Simulation summary

According to PBEsol on HSE06 geometries, the Cl–F complex (Cl_O–Fᵢ) in monoclinic zirconium oxide [P2₁/c] (charge -1, spin 1/2, on the O site with 3 Zr at a mean 2.09 Å, about C1 symmetry, nucleus: Zr with 7 O at 2.04 to 2.35 Å and 1 Cl at 3.26 Å, 4.01 Å from the atom with the most spin) (remark: hardly checked against measurements for such a metal; much of the isotropic part may be the PAW potential's error; the isotropic part is numerically unsure by about 3 MHz; the orbital term is left out, and may be large; the isotropic part lacks core polarization) has an isotropic ⁹¹Zr hyperfine coupling a of 2.93 MHz.
According to DD-PBE0 on HSE06 geometries, Al on Hf's site next to W on Hf's site in HfZrO4 [Pc] (polar orthorhombic phase, Hf and Zr in alternate (001) planes, charge 0, spin 1/2, about C1 symmetry, nucleus: Zr with 7 O at 2.01 to 2.35 Å, 3.46 Å from the atom with the most spin) (remark: hardly checked against measurements for such a metal; the isotropic part is numerically unsure by about 3 MHz; the isotropic part lacks core polarization) has an isotropic ⁹¹Zr hyperfine coupling a of -11.2 MHz.